First-principles data

SCAN+rVV10 run on Cd3Te2Se (Cm) (remark: doubtful: it includes the strain energy of another functional's geometry) finished: mixing energy relative to CdSe and CdTe in the R3m structure = 12.99 meV per atom